[r²SCAN+rVV10] •Si≡C3 defect near the SiO2/4H-SiC(1-100) interface, 0.3 Å into the 4H-SiC from interface 2, total charge 0, reaction: Si• + H2 → Si-H + H (remark: one path at one site in one model; a doubtful saddle; no saddle lies above both ends; the same calculation in HSE06 missed its lab check): transition-state energy relative to the isolated neutral dangling bond and gas-phase H2 = 0.75 eV
[LC-ωPBE] dangling bond on an N atom bonded to two Si, near the Si4O5N2–Si(001) interface, 4.6 Å into the amorphous Si4O5N2 from interface 2, total charge 0, reaction: N• + H2 → N-H + H (remark: one path at one site in one model; not checked against measurements): transition-state energy relative to the isolated neutral dangling bond and gas-phase H2 = 0.42 eV, EFS − E(DB⁰) − E(H2, gas) = -0.54 eV, ΔE of reaction, isolated reactants to isolated products = -0.55 eV
[HISS] N dangling bond (backed by three Ga) near the interface of SiO2 on the polar faces of GaN, 0.9 Å into the GaN from interface 2, the N face, (000-1), of GaN against SiO2, total charge 0, reaction: N• + H2 → N-H + H (remark: one path at one site in one model; a higher saddle may be missing; not checked against measurements): transition-state energy relative to the isolated neutral dangling bond and gas-phase H2 = 1.05 eV
[LC-ωPBE] N dangling-bond defect (two Si back bonds) near the nitrogen-incorporated SiO2/Si(001) interface, 1.9 Å into the amorphous SiO2 from interface 2, total charge 0, reaction: N• + H2 → N-H + H (remark: one path at one site in one model; the released atom ends up bonded, not free; not checked against measurements): transition-state energy relative to the isolated neutral dangling bond and gas-phase H2 = 0.67 eV, ΔE of reaction, isolated reactants to isolated products = -0.72 eV